Simulation summary

Task: estimate the r2SCAN result for Hg (R-3m).
Answer: Hg 5d projected DOS at the Fermi level (states/eV per Hg atom) 0.007

Q: What does r2SCAN+rVV10 give for AgBiGeTe3 (Imm2)?
A: The Te 5p projected DOS at the Fermi level (states/eV per Te atom) is 0.025.

Task: estimate the r2SCAN result for SnRh4La2Sb3 (P-4m2, No. 115).
Answer: La 5d projected DOS at the Fermi level (states/eV per La atom) 0.67, La 4f projected DOS at the Fermi level (states/eV per La atom) 0.091, Rh 4d projected DOS at the Fermi level (states/eV per Rh atom) 0.51, Sn 5s projected DOS at the Fermi level (states/eV per Sn atom) 0.037, Sn 5p projected DOS at the Fermi level (states/eV per Sn atom) 0.33 and Sb 5s projected DOS at the Fermi level (states/eV per Sb atom) 0.022

Task: estimate the r2SCAN result for La2RuAu (Amm2).
Answer: La 5d projected DOS at the Fermi level (states/eV per La atom) 0.55, La 4f projected DOS at the Fermi level (states/eV per La atom) 0.051, Ru 4d projected DOS at the Fermi level (states/eV per Ru atom) 0.22 and Au 5d projected DOS at the Fermi level (states/eV per Au atom) 0.031

Q: What does r2SCAN give for Sr3IrZn (Pmmn)?
A: The Sr 4d projected DOS at the Fermi level (states/eV per Sr atom) is 0.54, the Ir 5d projected DOS at the Fermi level (states/eV per Ir atom) is 0.27 and the Zn 3d projected DOS at the Fermi level (states/eV per Zn atom) is 0.006.

Task: estimate the r2SCAN+rVV10 result for Ba2ZnSbTe5 (Cmc21).
Answer: Ba 5d projected DOS at the Fermi level (states/eV per Ba atom) 0.037, Zn 3d projected DOS at the Fermi level (states/eV per Zn atom) 0.002, Sb 5s projected DOS at the Fermi level (states/eV per Sb atom) 0.15, Sb 5p projected DOS at the Fermi level (states/eV per Sb atom) 0.16, Te 5s projected DOS at the Fermi level (states/eV per Te atom) 0.009 and Te 5p projected DOS at the Fermi level (states/eV per Te atom) 0.30

Task: estimate the r2SCAN result for Sn2Mn3 (Pnma, No. 62).
Answer: Mn 3d projected DOS at the Fermi level (states/eV per Mn atom) 0.69, Sn 5s projected DOS at the Fermi level (states/eV per Sn atom) 0.044 and Sn 5p projected DOS at the Fermi level (states/eV per Sn atom) 0.24

Task: estimate the r2SCAN result for ZnZr4C3 (P63/mmc, No. 194).
Answer: Zr 4d projected DOS at the Fermi level (states/eV per Zr atom) 0.42, Zn 3d projected DOS at the Fermi level (states/eV per Zn atom) 0.012 and C 2p projected DOS at the Fermi level (states/eV per C atom) 0.086

Q: What does r2SCAN give for SnNiLa4 (P21/m, No. 11)?
A: The La 5d projected DOS at the Fermi level (states/eV per La atom) is 0.71, the La 4f projected DOS at the Fermi level (states/eV per La atom) is 0.073, the Ni 3d projected DOS at the Fermi level (states/eV per Ni atom) is 0.19, the Sn 5s projected DOS at the Fermi level (states/eV per Sn atom) is 0.017 and the Sn 5p projected DOS at the Fermi level (states/eV per Sn atom) is 0.20.

Task: estimate the r2SCAN result for Sc6Co5Pd (Cmmm).
Answer: Sc 3d projected DOS at the Fermi level (states/eV per Sc atom) 0.32, Co 3d projected DOS at the Fermi level (states/eV per Co atom) 0.14 and Pd 4d projected DOS at the Fermi level (states/eV per Pd atom) 0.059

Q: What does r2SCAN give for Ir3ZrSi2 (C2/m, No. 12)?
A: The Zr 4d projected DOS at the Fermi level (states/eV per Zr atom) is 0.66, the Ir 5d projected DOS at the Fermi level (states/eV per Ir atom) is 0.45 and the Si 3p projected DOS at the Fermi level (states/eV per Si atom) is 0.20.

Task: estimate the r2SCAN result for ordered AgIn0.5Ga0.5 (R-3m, No. 166).
Answer: Ag 4d projected DOS at the Fermi level (states/eV per Ag atom) 0.061, In 5s projected DOS at the Fermi level (states/eV per In atom) 0.13, In 5p projected DOS at the Fermi level (states/eV per In atom) 0.34, Ga 4s projected DOS at the Fermi level (states/eV per Ga atom) 0.12 and Ga 4p projected DOS at the Fermi level (states/eV per Ga atom) 0.39

Q: What does r2SCAN give for Y6NiAs2 (P-62m)?
A: The Y 4d projected DOS at the Fermi level (states/eV per Y atom) is 0.62, the Ni 3d projected DOS at the Fermi level (states/eV per Ni atom) is 0.24, the As 4s projected DOS at the Fermi level (states/eV per As atom) is 0.009 and the As 4p projected DOS at the Fermi level (states/eV per As atom) is 0.079.

Task: estimate the r2SCAN result for Ti2Mn2Ir2AlSi (P-4m2).
Answer: Ti 3d projected DOS at the Fermi level (states/eV per Ti atom) 0.056, Mn 3d projected DOS at the Fermi level (states/eV per Mn atom) 0.15, Ir 5d projected DOS at the Fermi level (states/eV per Ir atom) 0.022, Al 3p projected DOS at the Fermi level (states/eV per Al atom) 0.005 and Si 3p projected DOS at the Fermi level (states/eV per Si atom) 0.007

Q: What does r2SCAN give for D019 Mg3Y (P63/mmc, No. 194)?
A: The Y 4d projected DOS at the Fermi level (states/eV per Y atom) is 2.01.

Task: estimate the r2SCAN result for YNiC (P42/mmc).
Answer: Y 4d projected DOS at the Fermi level (states/eV per Y atom) 0.24, Ni 3d projected DOS at the Fermi level (states/eV per Ni atom) 0.49 and C 2p projected DOS at the Fermi level (states/eV per C atom) 0.28

Q: What does r2SCAN+rVV10 give for TiSbSe3 (Pnma, No. 62)?
A: The Ti 3d projected DOS at the Fermi level (states/eV per Ti atom) is 0.45, the Sb 5s projected DOS at the Fermi level (states/eV per Sb atom) is 0.002, the Sb 5p projected DOS at the Fermi level (states/eV per Sb atom) is 0.041 and the Se 4p projected DOS at the Fermi level (states/eV per Se atom) is 0.022.

Q: What does r2SCAN+rVV10 give for SnY6As2Te3 (C2/m, No. 12)?
A: The Te 5p projected DOS at the Fermi level (states/eV per Te atom) is 0.078.

Q: What does r2SCAN give for Ag2Au2Zn (C2/c)?
A: The Ag 4d projected DOS at the Fermi level (states/eV per Ag atom) is 0.043, the Au 5d projected DOS at the Fermi level (states/eV per Au atom) is 0.067 and the Zn 3d projected DOS at the Fermi level (states/eV per Zn atom) is 0.005.

Q: What does r2SCAN give for Ni5Ge (Cmmm)?
A: The Ni 3d projected DOS at the Fermi level (states/eV per Ni atom) is 0.89, the Ge 4s projected DOS at the Fermi level (states/eV per Ge atom) is 0.076 and the Ge 4p projected DOS at the Fermi level (states/eV per Ge atom) is 0.19.

Task: estimate the r2SCAN result for PtSr2LiN2 (Pmmm, No. 47).
Answer: Sr 4d projected DOS at the Fermi level (states/eV per Sr atom) 0.081, Pt 5d projected DOS at the Fermi level (states/eV per Pt atom) 0.33 and N 2p projected DOS at the Fermi level (states/eV per N atom) 0.17

Task: estimate the r2SCAN result for Sc2Pd5In (Pbam).
Answer: Sc 3d projected DOS at the Fermi level (states/eV per Sc atom) 0.51, Pd 4d projected DOS at the Fermi level (states/eV per Pd atom) 0.34, In 5s projected DOS at the Fermi level (states/eV per In atom) 0.18 and In 5p projected DOS at the Fermi level (states/eV per In atom) 0.75

Q: What does r2SCAN give for GaPtCaSr (Amm2, No. 38)?
A: The Sr 4d projected DOS at the Fermi level (states/eV per Sr atom) is 0.47, the Ca 3d projected DOS at the Fermi level (states/eV per Ca atom) is 0.39, the Pt 5d projected DOS at the Fermi level (states/eV per Pt atom) is 0.22, the Ga 4s projected DOS at the Fermi level (states/eV per Ga atom) is 0.038 and the Ga 4p projected DOS at the Fermi level (states/eV per Ga atom) is 0.72.

Task: estimate the r2SCAN result for BiPdBa4 (C2/c, No. 15).
Answer: Ba 5d projected DOS at the Fermi level (states/eV per Ba atom) 0.69, Pd 4d projected DOS at the Fermi level (states/eV per Pd atom) 0.039, Bi 6s projected DOS at the Fermi level (states/eV per Bi atom) 0.016 and Bi 6p projected DOS at the Fermi level (states/eV per Bi atom) 0.21